| compound | space group | case | method | remark | result |
|---|---|---|---|---|---|
| β-Si3N4 | P63/m | Si on N's site next to Si on N's site, in its lowest form at each charge | r2SCAN | its two charges lie on unlike sites or axes; not checked against measurements | ε(0/2-) − Ev 4.30 eV; pressure coefficient of the (0/-2) transition level relative to the valence band maximum -30 meV/GPa; pressure coefficient of the (0/-2) transition level relative to the conduction band, as depth below the CBM 44 meV/GPa |
| Ge4SeS3 | P-1 | P interstitial defect, ordered alloy | DD-RSH-CAM | a lower state may be missing; may be too deep; a charge may not be stable; a less sure level; this method missed its lab check | ε(+/0) − Ev 0.26 eV; Ec − ε(+/0) 1.31 eV |
| antimonselite (Sb2Se3) | - | Be incorporated on the Sb sublattice, Wyckoff 4c, CN = 6 (Se), d_avg = 2.95 Å | r2SCAN+rVV10 with HSE06 band edges | this method missed its lab check | ε(+/-) − Ev 0.48 eV; Ec − ε(+/-) 0.94 eV |
| wurtzite ZnO | P63mc | Sb on Zn's site, net spin 1 μB at charge +2 and 0 μB at charge +1 | HSE06 | one charge is never the lowest (negative U) | ε(2+/+) − Ev 1.38 eV; Ec − ε(2+/+) 1.17 eV |
| monoclinic HfO2 | P21/c | C on O's site next to Y on Hf's site, in its lowest form at each charge | DD-r2SCAN | not checked against measurements | ε(2+/0) − Ev 3.51 eV; pressure coefficient of the (+2/0) transition level relative to the valence band maximum 22 meV/GPa; pressure coefficient of the (+2/0) transition level relative to the conduction band, as depth below the CBM -14 meV/GPa |
| N on O's site in amorphous In-Zn oxide (In:Zn = 1:2) | - | at an O site originally bonded to Zn at 2.00 Å, In at 2.08 Å, Zn at 2.09 Å, In at 2.09 Å | r2SCAN | a learned potential made the glass; not checked against measurements, and a related check on crystals missed; one site in one model; may include the glass's own relaxation; a lower form of another sort isn't counted | ε(+/-) − Ev 0.96 eV |
| an extra Ni atom in amorphous Zn2SiO4 | - | mean over cells' lowest sites | r2SCAN | not checked against measurements; a learned potential made the glass; inside a band | ε(3+/2+) − Ev -0.05 eV |
| zinc blende BN | - | B self-interstitial, net magnetization 0 μB (q = +1), 1 μB (q = 0), metastable geometry for q = +1 | HSE06 | - | ε(+/0) − Ev 2.76 eV; Ec − ε(+/0) 3.03 eV |
| an extra Sc atom in organosilicate glass (SiCOH) with one methyl group to three Si | - | mean over cells' lowest sites | DD-PBE0 on r2SCAN geometries | not checked against measurements; the glass is a bond-switching model | ε(2+/+) − Ev 5.03 eV; ε(+/0) − Ev 7.19 eV |
| Si | - | As–As complex (As_Si–As_Si), total spin moment of 1 μB in the +1 charge state and 0 μB in the 0 charge state | HSE06 | it has rearranged away from the named sites; the pair isn't bound at some charges | ε(+/0) − Ev 0.85 eV; Ec − ε(+/0) 0.29 eV |
| alpha-As2Se3 | - | Ge incorporated on the Se sublattice, site 4e (2 × As, mean bond length 2.43 Å) | DD-RSH-CAM | a charge may not be stable | ε(4+/2+) − Ev 0.10 eV; Ec − ε(4+/2+) 2.06 eV |
| GaAlSb2 | P-4m2 | Fe on Ga's site, an ordered alloy | DD-RSH-CAM | spin-orbit coupling matters here, and is left out; may be too deep; less sure for a partly filled d or f shell; this method missed its lab check | ε(0/-) − Ev 0.18 eV; Ec − ε(0/-) 0.98 eV |
| Pb2ZrTiO6 | R3m | Nb on Pb's site, on the 3a site with 9 O neighbours at a mean 2.77 Å | r2SCAN with HSE06 band edges | a lower state may be missing; less sure for a partly filled d or f shell; the host's gap is unsure | ε(3+/2+) − Ev 2.50 eV; Ec − ε(3+/2+) 1.38 eV; ε(2+/+) − Ev 2.97 eV; Ec − ε(2+/+) 0.91 eV |
| Re adatom on a freestanding 2H-WSe2 monolayer | - | - | dielectric-dependent range-separated hybrid r2SCAN | the same atoms are lower as another defect; such values missed their lab check | ε(+/0) − Ev 0.72 eV; Ec − ε(+/0) 1.85 eV; ε(+1/0) − E_vac -5.04 eV; ε(0/-) − Ev 1.53 eV; Ec − ε(0/-) 1.04 eV; ε(0/-1) − E_vac -4.23 eV |
| β-Ga2O3 | - | Be incorporated on the Ga sublattice, on Ga bonded to 4 O at 1.84 Å on average, magnetization 1 μB per cell at charge 0 and 0 μB per cell at charge -1 | DD-r2SCAN | - | ε(0/-) − Ev 2.04 eV; Ec − ε(0/-) 3.50 eV |
| AlN | - | Zn–H complex (Zn_Al–H_i), total spin moment of 1 μB in the -1 charge state and 0 μB in the -2 charge state | HSE06 | one charge is never the lowest (negative U); the pair isn't bound at some charges | ε(-/2-) − Ev 2.87 eV; Ec − ε(-/2-) 2.73 eV |
| Ga7AlAs8 | F-43m | Na incorporated on the Al sublattice, ordered alloy | r2SCAN with HSE06 band edges | spin-orbit coupling matters here, and is left out; a charge may not be stable | ε(0/-) − Ev 0.29 eV; Ec − ε(0/-) 1.19 eV; ε(-/2-) − Ev 0.47 eV; Ec − ε(-/2-) 1.02 eV |
| cubic Y2O3 | Ia-3 | Zr–vacancy complex (Zr_Y–V_O), most stable geometry for each charge state | r2SCAN | not checked against measurements | ε(+/0) − Ev 4.12 eV; pressure coefficient of the (+1/0) transition level relative to the valence band maximum 16 meV/GPa; pressure coefficient of the (+1/0) transition level relative to the conduction band, as depth below the CBM 12 meV/GPa |
| HfZrO4 | Pc | F–H complex (F_O–H_i), O site, CN = 1 Hf + 2 Zr, ⟨d⟩ = 2.11 Å, M = 0 μB (q = 0) and 1 μB (q = -1) | HSE06 | one charge is never the lowest (negative U) | ε(0/-) − Ev 5.19 eV; Ec − ε(0/-) 0.42 eV |
| C | Fd-3m | Sn on C's site next to a vacancy of C, in its lowest form at each charge | r2SCAN | - | ε(-/2-) − Ev 2.71 eV; pressure coefficient of the (-1/-2) transition level relative to the valence band maximum 4 meV/GPa; pressure coefficient of the (-1/-2) transition level relative to the conduction band, as depth below the CBM 1 meV/GPa |
| an extra Co atom in amorphous HfAl2O5 | - | mean over cells' lowest sites | HSE06 on r2SCAN geometries | not checked against measurements; a learned potential made the glass | ε(3+/2+) − Ev 1.25 eV; ε(2+/+) − Ev 3.91 eV; ε(+/0) − Ev 4.79 eV; ε(0/-) − Ev 4.89 eV |
| bromellite (BeO) | - | F incorporated on the O sublattice, net magnetization 1 μB (q = -2), 0 μB (q = -3), metastable geometry for q = -2 | r2SCAN | it has rearranged away from the named sites; one charge is never the lowest (negative U); this method missed its lab check | ε(2-/3-) − Ev 7.61 eV; Ec − ε(2-/3-) 0.95 eV |
| c-In2O3 | - | Zn–vacancy complex (Zn_In–V_In), at In sites with 6 O neighbors (average 2.18 Å) and 6 O neighbors (average 2.19 Å), spin moment 2 μB in the 0 charge state and 1 μB in the -1 charge state | HSE06 | - | ε(0/-) − Ev 1.67 eV; Ec − ε(0/-) 0.93 eV |
| ScAl7N8 | Cm | Au interstitial defect, ordered alloy | HSE06 | a lower state may be missing; spin-orbit coupling matters here, and is left out; less sure for a partly filled d or f shell; a charge may not be stable; the carriers may be the host's own; the host's gap may be too narrow; this method missed its lab check | ε(3+/+) − Ev 0.13 eV; Ec − ε(3+/+) 5.21 eV |